DFT results

When titanium incorporated on the yttrium sublattice (Ti_Y) (12-fold site) in Y₂Pt₅Si₂ (P4/mmm) (1/8 substitution) is calculated with HSE06 (remark: doubtful: it includes the strain energy of another functional's geometry), the energy of substitution is 1.39 eV.
We ran PET-OMat-S (machine-learned potential) on MoCoNi2Si5 (Imm2) and found that its formation enthalpy is -0.30 eV per atom.
When Li substituting for Nb in Mg3Nb6O11 (P-3m1) (1 in 12) is calculated with PBEsol, the energy of substitution is 1.06 eV.
When a neutral chromium-on-manganese antisite defect (Cr_Mn) in Mn₂Cr₃GaS₈ (R3̄m) (pure-element reservoirs, 28-atom supercell) is calculated with HSE06 (remark: doubtful: it includes the strain energy of another functional's geometry), the defect formation energy is 1.29 eV.
We ran HSE12+SOC on the (001) surface plane of CdTe (P4₂/mnm) (slab thickness = 11.5 Å) and found that its theoretical minimum direct band gap is 2.195 eV. In the lab, bulk CdTe (zinc blende, F-43m) shows a band gap of 1.47 eV (298 K).
We ran v2-sregTM on a neutral Ag-on-Mo antisite in Nb3Mo3AgAl (R3) (32-atom cell) and found that its electronic DOS in a window of about ±0.4 eV centered on the Fermi energy is 0.917 states/eV per atom.
When Cs₃GaF₆ (R3̄) is calculated with optPBE-vdW (remark: doubtful: it includes the strain energy of another functional's geometry), the formation enthalpy is -2.97 eV per atom.
We ran PBEsol on Mn₆SiGeC₂ (I4̄2m) (remark: doubtful) and found that its density is 7.263 g/cm3, its avg. NN distance rNN is 1.998 angstrom, its cell parameter a is 5.153 angstrom, its lattice constant c is 7.823 angstrom, its mean separation ⟨d⟩ between germanium and its 8 closest neighbors is 2.475 angstrom and its mean separation ⟨d⟩ between silicon and its 8 closest neighbors is 2.450 angstrom.
When tantalum incorporated on the vanadium sublattice (Ta_V) in alpha-TeVO₄ (1/8 substitution) is calculated with BEEF-vdW (remark: doubtful: it includes the strain energy of another functional's geometry), the energy of substitution is -1.27 eV.
We ran PBEsol on Cs₂AgPbBrCl₅ (I4) and found that its formation enthalpy is -1.35 eV per atom.
When bismuth incorporated on the titanium sublattice (Bi_Ti) (site 3 of 4) in Ti₅Nb₃CN₇ (Cm) (1/10 substitution) is calculated with HSE06 (remark: doubtful: it includes the strain energy of another functional's geometry), the energy of substitution is 8.71 eV.
When the (010) surface plane of SiGe₂N₄ (P2₁/m) (slab thickness = 4.5 Å) is calculated with r2SCAN, the theoretical energy gap is 0.82 eV.
We ran HSE12 on HfZr5Ru4 (P4/mmm) and found that its electronic DOS in a window of about ±0.4 eV centered on the Fermi energy is 0.355 states/eV per atom.
We ran r2SCAN on arsenic incorporated on the platinum sublattice (As_Pt) in PtIn₂ (Fm3̄m) (1/8 substitution) and found that its electronic DOS in a window of about ±0.4 eV centered on the Fermi energy is 0.310 states/eV per atom.
We ran r2SCAN on Hg substituting for Ga (site 2 of 2) in InGa2Al3Sb6 (Cm) (1 in 6) (remark: doubtful) and found that its energy of substitution is 1.03 eV.
We ran r²SCAN+rVV10 on HfNi₂Si₂ (I4/mmm) and found that its electronic DOS in a window of about ±0.4 eV centered on the Fermi energy is 0.528 states/eV per atom.